Calculated properties

At the r2SCAN+rVV10 level, a surface Hf atom (bonded to 6 O, and to O of the adsorbate; 1.9 Å below the adsorbate-free surface's top heavy atom) beside the adsorbed product of the step O-W(NtBu)2(NMe2)* + H2O → O-W(NtBu)2(OH)* + HNMe2 (earlier: W(NtBu)2(NMe2)2 binds at O-H and loses NMe2 as HNMe2) on (1̄11)-oriented monoclinic HfO₂ after surface hydroxylation (2.3 × 10¹⁴ terminal and 2.3 × 10¹⁴ bridging OH groups/cm²) (adsorbed at a surface density of 0.76 × 10¹⁴ per cm²) (remark: the product may have lower forms) shows a minimum Hf–O bond length of 2.02 Å, a longest Hf-O bond distance of 2.28 Å and a distance from surface Hf to the bonded O atom of the adsorbate of 2.29 Å.

At the HSE06 on r2SCAN+rVV10 geometries level, a parallel bilayer of CdI₂-type ZnBr₂ on SnS₂ in AbC BcA stacking (atomic planes listed from the bottom, A/B/C for anions, layers strained to share one in-plane unit cell) (remark: not checked against measurements) shows a calculated electronic band gap of 2.5 eV.

At the optB88-vdW//rev-vdW-DF2 level, the reaction Ni(tmeda)Cl2* → Ni(CH3N(CH3)CH2CHN(CH3)CH3)Cl2* + H* on Al/Ni-terminated NiAl(110) precovered with 7.3 CH3 per nm² (1.64 nm² cell, tmeda: tetramethylethylenediamine) (remark: the same calculation in rev-vdW-DF2 missed its lab check on clean surfaces' barriers) shows a transition-state energy relative to the adsorbed reactant of 2.93 eV, an ETS relative to the gas-phase reactant of 1.64 eV and a ΔΔE_TS (covered − clean, each vs. gas phase) of 1.12 eV.

At the RPBE on r2SCAN geometries level, Ruᵢ in Ta₄N₃ [I4/mmm] (defect rock salt, vacancies ordered) (remark: not checked against measurements) shows a Ru defect formation energy (reference: elemental bulk Ru) of 5.71 eV.

At the r2SCAN-D4//ωB97X-D3(BJ) level, the gas-phase protolysis TiCpCl3 + N2H4 → Ti(NH2NH)Cl3 + CpH (remark: the same calculation in ωB97M-V missed its lab check on transition metals' reaction enthalpies) shows an enthalpy of reaction at 298 K of 21.9 kJ/mol.

According to r2SCAN+rVV10, the band of the umbrella of SiH3 bonded to Si (one mode per cell) at the reacting site after the step Si2H6(g) → Si2H5* + H* (at two bonded surface atoms (bare Si and bare Si)) on H-terminated Si(110) (apart from the reaction site) (slab model with a cell area of 1.3 nm²) (remark: not checked against measurements; the product may have lower forms) has an IIR per cell (E ⊥ surface) of 32 km/mol.

At the BEEF-vdW on rescaled rev-vdW-DF2 geometries level, substitutional S at the Zr site 1.1 Å below the Si-terminated ZrSi₂(021) surface (axes c < a < b, S relaxes off the site) (remark: the same calculation in rev-vdW-DF2 missed its lab check on pure metals; metastable, as the impurity lies lower away from the site) shows an E_f(S_Zr) referenced to H₂S(g) − H₂(g) and solid Zr of 2.52 eV and a segregation energy relative to the equivalent site 4.6 Å below the surface (negative if this site is favored) of -1.67 eV.

At the r2SCAN+rVV10//rev-vdW-DF2 level, the reaction MoHCp(CO)3* → MoHCp(CO)2* + CO* on Mo(110) precovered with 1.7 (Cp) per nm² (periodic surface cell of 1.75 square nanometres) (remark: the same calculation in rev-vdW-DF2 missed its lab check on clean surfaces' barriers; an earlier saddle may be higher; the clean surface's value is doubtful) shows a ΔΔE_TS (covered − clean, each vs. gas phase) of -0.19 eV.

According to PBEsol, the band of the antisymmetric Si-C stretch of CH3 bonded to Si (mixed with the Al-O stretch of OH bonded to two Al; rock of CH3 bonded to Si; 2 modes per cell) at the reacting site before the step O-SiMe3* + TiCl4 → O-TiCl3* + SiMe3Cl (earlier: SiMe3(NMe2) binds at O-H and loses NMe2 as HNMe2) on α-Al₂O₃(0001) (hydroxylated, bridging OH: 15.3 nm⁻²) (slab model with a cell area of 1.4 nm²) (remark: such values missed their lab check in r2SCAN+rVV10) has an intensity-weighted harmonic frequency ΣI_iω_i/ΣI_i of 644 1/cm.

According to rev-vdW-DF2//r2SCAN+rVV10, the etch step (*O)3Si(OH) + HF(g) + NH3(g) → (*O)3SiF + H2O(g) + NH3(g) (HF replacing OH, with NH3 as the proton's relay) on amorphous SiO₂ bearing 2.1 trimethylsiloxy groups and 2.1 OH groups per nm² (scission of the 1.62 Å bond at the Si with starting Si-O bonds of 1.60, 1.61, 1.62 and 1.65 Å, in-plane cell area 1.45 nm²) (remark: not checked against measurements; a proton is already shared or passed in the adsorbed state; one patch of a glass that a learned potential made; one site of one small amorphous model) has an E(slab with both reactants co-adsorbed) − E(slab) − ΣE(isolated molecules) of -1.44 eV.

According to r2SCAN, a Zn atom (bonded to 4 O; to 5 O without the defect; 2.27 Å from the defect) at an O vacancy holding one H (charge -1; as H on metal; the missing O was bonded to 2 Ga and 2 Zn; nearest metals Zn at 1.3 Å, Ga at 1.9 Å, Ga at 2.4 Å, Zn at 2.5 Å and Zn at 2.9 Å) in amorphous In-Ga-Zn oxide (In:Ga:Zn = 1:1:4) (remark: not checked against measurements; a learned potential made the glass; metals trap two of the electrons, and in HSE06 such forms are almost never as stable as charge +1; without the cell's charged background, about 0.2 eV higher per unit of positive charge; with the core hole its sign may differ) has a Zn 1s XPS binding energy shift (initial-state approximation) referenced to the mean of all Zn sites in the defect-free film of 0.31 eV and a ΔEB(Zn 1s, initial state) with respect to the same site in the defect-free cell of 0.40 eV.

According to harmonic transition-state theory on rev-vdW-DF2, the reaction SiH3Cl* → SiH3* + Cl* on Si-terminated tetragonal WSi2(112) precovered with 8.0 Cl per nm² (1.24 nm² cell) (remark: this method missed its lab check on clean surfaces' barriers; the surface itself rearranges; the layer has a lower arrangement that the search missed; may include a further rebuilding of the surface) has a log10(kf/s⁻¹) at 200 °C of -10.9, a log10(kf/s⁻¹) at 300 °C of -7.0 and a log10(kf/s⁻¹) at 400 °C of -4.3.

According to transition-state theory on r2SCAN+rVV10 with PBEsol's prefactor, a single Na adatom on Rh(110) (remark: this method missed its lab check on barriers; the slab's magnetism may be an artefact) has a rate constant k_hop(25 °C) per path, second easiest direction of 200000 s⁻¹, a rate constant k_hop(100 °C) per path, second easiest direction of 5.4e+06 s⁻¹, a rate constant k_hop(250 °C) per path, second easiest direction of 2.4e+08 s⁻¹ and a rate constant k_hop(400 °C) per path, second easiest direction of 1.9e+09 s⁻¹.

At the r2SCAN level, an O atom (bonded to 3 In at 2.02 to 2.11 Å) in amorphous In-Ga-Zn oxide (In:Ga:Zn = 10:1:1) (defect-free, quenched sample 6) (remark: such values missed their lab check; a learned potential made the glass) shows a ¹⁷O QCC (C_Q) of 3.95 MHz and an electric-field-gradient (EFG) asymmetry η of 0.35.

At the r2SCAN level, Ir on Zn's site in MgZn7Se8 [F-43m] (an ordered alloy, on the 4b site with 4 Se neighbours at a mean 2.47 Å) shows a nearest-neighbor Ir-Se distance (charge state +2) of 2.40 Å, an Ir off-site displacement, q = +2 of 0.02 Å, a nearest-neighbor Ir-Se distance (charge state +1) of 2.42 Å, an Ir off-site displacement, q = +1 of 0.05 Å, a nearest-neighbor Ir-Se distance (charge state 0) of 2.51 Å and an Ir off-site displacement, q = 0 of 0.01 Å.

At the HSE06 ΔSCF on r2SCAN+rVV10 geometries level, a surface O atom (bonded to 3 In, and to In of the adsorbate; 0.4 Å below the adsorbate-free surface's top heavy atom) beside the adsorbed product of the step O-H* + InMe3 → O-InMe2* + CH4 on hydroxylated bixbyite In₂O₃(111) substrate with 3.4 × 10¹⁴ bridging OH groups/cm² (adsorbed at a surface density of 0.56 × 10¹⁴ per cm²) (remark: its lab check passed, but had no case like this; the product may have lower forms) shows an O 1s core-level binding energy (CLBE, from the surface's pre-adsorption vacuum level, aligned to one measured peak) of 533.96 eV and an EB(O 1s) − EB(substrate O 1s) of 0.13 eV.

According to r2SCAN+rVV10 on r2SCAN geometries, an W atom inserted into amorphous Zr₂Al₂O₇ (q = +2, EF = Eg/2 above the VBM, average of the lowest-energy sites of all cells) (remark: not checked against measurements; a learned potential made the glass) has a formation energy in the W-rich limit (bulk W reference) of 2.37 eV and a formation energy with μ_W set to the energy of an isolated W atom of -5.98 eV.

At the HSE06 ΔSCF on r2SCAN+rVV10 geometries level, a surface Ge atom (bonded to 3 Ge, and to C of the adsorbate; 0.5 Å below the adsorbate-free surface's top heavy atom; one of 2 alike) beside intact adsorbed thiophene on unpassivated germanium (100) in the p(2×2) tilted-dimer structure (adsorbed at a surface density of 0.78 × 10¹⁴ per cm²) (remark: its lab check passed, but had no case like this; a 3p hole stands in for the 3d one) shows a Ge 3d5/2 core-level binding energy (CLBE, from the surface's pre-adsorption vacuum level, aligned to one measured peak) of 33.73 eV and an EB(Ge 3d5/2) − EB(substrate Ge 3d5/2) of -0.09 eV.

At the r2SCAN with half a core hole level, an O atom (neighbours Ga at 1.79 Å (which has 4 O), Ga at 1.82 Å (4 O); 3.7 Å from the defect) at an O vacancy (charge +2; the missing O was bonded to 4 Ga; nearest metals Ga at 2.2 Å, Ga at 2.2 Å, Ga at 2.5 Å, Ga at 2.7 Å and Ga at 3.5 Å) in amorphous oxide of In and Ga in the atomic ratio 1:5 (remark: such values missed their lab check; a learned potential made the glass) shows a defect-induced shift of the same atom's O K-edge onset of -1.24 eV and a ΔE_centroid (O K-edge XAS, relative to the same atom without the defect) of -0.75 eV.

According to HSE06, Zn(Ti) in rutile (TiO₂) (charge -1, spin 1/2, about Cs symmetry, nucleus: Ti with 6 O at 1.85 to 2.09 Å, 2.09 Å from the atom with the most spin) (remark: this charge is never the stable one) has an atomic p spin population ρp (PAW sphere) of -0.003 electrons and a d contribution to the site's PAW-sphere spin magnetisation of -0.022 electrons.

According to LAK on r2SCAN geometries, an O atom (bonded to 1 In, 2 Ga and 1 Zn; 3.34 Å from the defect) at an O vacancy with one H 2.7 Å away (charge -1; as H on metal; the missing O was bonded to 1 In, 1 Ga and 1 Zn; the metals nearest to the vacant site are In at 1.3 Å, Ga at 1.6 Å, Zn at 2.7 Å, In at 3.1 Å and Ga at 3.4 Å) in a-InGaZnO₄ (cooling rate 270 K/ps) (remark: such values missed their lab check; a learned potential made the glass; metals trap two of the electrons, and in HSE06 such forms are almost never as stable as charge +1) has a ¹⁷O QCC (C_Q) of -1.50 MHz.

At the rev-vdW-DF2 on r2SCAN+rVV10 geometries level, one HCl molecule in amorphous TiSi₂O₆ network (remark: not checked against measurements; a learned potential made the glass; for the intact gas, which may also react with the glass; in some cells counted from a lower form of the glass) shows an energy barrier for permeation from the gas phase to the highest saddle point on the most favourable path through the glass, median across 5 simulation cells of 1.43 eV and an overall diffusion barrier along the optimal minimum-energy path (MEP) through the glass, referenced to the lowest-energy site (5-cell median) of 1.92 eV.

According to r2SCAN, Ni substituting for Ga at an a-type threading edge dislocation (TED) in GaN [P6₃mc] (Burgers vector 1/3⟨11-20⟩, line along [0001], glide plane (1-100), core structure: 8 ring, one defect per 10.4 Å of line) (remark: this method missed its lab check in Si; the clean core has a lower form, which was corrected for) has a binding energy to the dislocation (positive = attractive) at a Fermi level 0.5 eV above the VBM of 0.88 eV and a binding energy to the dislocation (positive = attractive) at a Fermi level 2.03 eV above the VBM of 1.26 eV.

At the r2SCAN level, a Zn atom (bonded to 4 O; 3.06 Å from the defect) at an O vacancy (charge +2; the missing O was bonded to 2 In and 2 Zn; nearest metals In at 2.4 Å, Zn at 2.5 Å, Zn at 2.7 Å, In at 2.8 Å and Zn at 2.9 Å) in amorphous oxide of In and Zn in the atomic ratio 1:2 (remark: such values missed their lab check; a learned potential made the glass; includes a lasting rearrangement of the glass) shows a nuclear quadrupole coupling constant C_Q of ⁶⁷Zn of 11.0 MHz and an electric-field-gradient (EFG) asymmetry η of 0.72.

At the HSE06 level, Al on Hf's site next to Ta on Hf's site in HfZrO4 [Pc] (polar orthorhombic phase, Hf and Zr in alternate (001) planes, charge +1, spin 1/2, about C1 symmetry, nucleus: Ta with 7 O at 1.92 to 2.28 Å, part of the defect, 4.18 Å from the atom with the most spin) (remark: transition-metal guests' couplings missed their lab check; the isotropic part lacks core polarization; in a test radical the isotropic part was over 25% off the all-electron value) shows an axial component b of the ¹⁸¹Ta hyperfine tensor (A∥ = A_iso + 2b) of 0.33 MHz.

According to ωB97X-D3(BJ), the transition state of the gas-phase ligand exchange SiCl(CH3)3 + SiCl(CH3)3 → SiCl2(CH3)2 + Si(CH3)4 (step 1 of the 2-step singlet mechanism) has a r_Si–C (bond cleaved in the reaction) of 1.90 Å, a Mayer bond order (MBO) of the Si–C bond cleaved during the reaction of 0.97, a r_Si–Cl (bond cleaved in the reaction) of 2.73 Å, a Mayer bond order (MBO) of the Si–Cl bond cleaved during the reaction of 0.39, a separation of the silicon and chlorine atoms between which the reaction forms a bond of 3.61 Å and a Mayer bond order of the new Si–Cl bond made by the reaction of 0.05.

At the optB86b-vdW on r2SCAN geometries level, Zn(N) in Nb₄N₃ [I4/mmm] (lowest-energy inequivalent site, rich limits bounded by the elemental phases or spontaneous vacancy formation, competing compounds not considered) (remark: not checked against measurements) shows a defect formation energy of dissolved Zn, Nb-rich chemical potentials, bulk Zn reference of 3.73 eV and a defect formation energy of dissolved Zn, N-rich chemical potentials, bulk Zn reference of 6.41 eV.

According to PBEsol on r2SCAN+rVV10 geometries, a freestanding HfO₂ membrane with (100) faces and 6 cation layers, derived from the polar oIII polymorph (Pca2_1) (polar axis c, bare 1×2 supercell (51 Å²), 1 Mg_Hf and 1 V_O in the middle layers) (remark: not checked against measurements; the doped film is only metastable; includes a rearrangement of a face) has a solution energy of Mg taking up rock-salt MgO and giving off monoclinic HfO₂ of 1.414 eV per Mg and an absolute value of the change in the vacuum potential jump on dopant incorporation of 0.21 eV.

According to r2SCAN+rVV10, a polar Pca2_1 HfO₂(001) slab between two RuAl(110) electrodes held at the same potential (8 cation planes thick, CsCl-type RuAl strained to fit the film, abrupt single-domain model, polarization counted from cubic fluorite, polarized from bottom to top, with one O moved from the film's outermost layer into the electrode at the top interface, one per 79 Å², neutral cell, planes counted from the interface that the polarization points away from) (remark: not checked against measurements) has a mean cation Bader charge q_Bader in cation plane 1 of 2.48 e, a mean cation Bader charge q_Bader in cation plane 2 of 2.65 e, a mean cation Bader charge q_Bader in cation plane 3 of 2.65 e, a mean cation Bader charge q_Bader in cation plane 4 of 2.65 e, a mean cation Bader charge q_Bader in cation plane 5 of 2.66 e and a mean cation Bader charge q_Bader in cation plane 6 of 2.66 e.

At the PBEsol level, an extra O atom in amorphous VN (begun with parallel moments, in one cell, at the most stable site, with nearby atoms V 1.92, V 1.95, V 2.00, V 2.08 Å away) (remark: a learned potential made the glass) shows a Bader effective charge of O of -1.11 e, an approximate partial atomic volume of oxygen of 4.3 Å3, a change in net moment of the cell on inserting oxygen of -0.01 μB and a greatest distance moved by a host atom (one of the nitrogen atoms) of 1.27 Å.

At the PBEsol on HSE06 geometries level, Sn(Y) in cubic Y₂O₃ (charge 0, spin 1/2, on the Y site with 6 O at a mean 2.28 Å, about S6 symmetry, nucleus: O with 3 Y at 2.26 to 2.33 Å and 1 Sn at 2.27 Å, 2.27 Å from the atom with the most spin, mean of 6 alike) (remark: this charge is never the stable one) shows an a_iso(¹⁷O) of -62.2 MHz, a ¹⁷O anisotropic HFCC A_aniso (A∥ = A_iso + 2A_aniso) of -9.93 MHz, a ¹⁷O nuclear quadrupole coupling e²Qq/h of -3.11 MHz and an atomic spin population (Voronoi partitioning) of 0.082 electrons.

According to r2SCAN+rVV10, HF-dosed hydroxylated m-ZrO₂(001), 7.5 bridging OH/nm² before dosing and 5.6 HF/nm² adsorbed (in-plane supercell area: 1.07 nm2) (remark: a lower structure may exist; a rebuilt layer, which a real surface needn't reach; from a provisional projection) has an initial-state average ICOHP of the back bonds to Zr left unbroken, for surface O that gains 1 added H neighbours of -5.75 eV and a back-bond strength as mean ICOHP after modification, intact O–Zr bonds of surface O bonded to 1 added H of -3.69 eV.